First-principles data

Compound, Space group, Method, Result
LiMgIrAl, F-43m, PBEsol, 300 K resistivity of 8-nm-wide square nanowires calculated with spin-orbit interaction 20.8 μΩ-cm
Pt2GaAl2, P-3m1, r²SCAN, average volume per atom 16.1 A^3/atom
Na7Au3O2, I4/mmm, r2SCAN+rVV10, calculated band gap 1.47 eV
LaCd₂SbO₆, P4₂/n, "an optimally tuned hybrid (PBE-based, with a spin-orbit correction)", "offset of the lowest direct gap above the band gap, calculated with the optimally tuned hybrid 0.00 eV"